First-principles data

* α-cristobalite SiO2(101) slab with 4.9 single Si–OH groups per square nanometer of surface, reaction O-SiH2(NEt2)* + H2O → O-SiH(NEt2)(OH)* + H2 (co-reactant's ligand exchange; following O-H* + SiH2(NEt2)2 → O-SiH2(NEt2)* + HNEt2; the grafted Si is bonded to one O of the surface), 1.63 nm² cell: transition-state theory on rev-vdW-DF2//r2SCAN+rVV10 (remark: r2SCAN+rVV10 missed its lab check on barriers; a higher saddle may lie on the way) log10 of the rate constant (s⁻¹) for reaction from the adsorbed state at 300 °C -0.1, log10 of the rate constant (s⁻¹) for reaction from the adsorbed state at 400 °C 1.6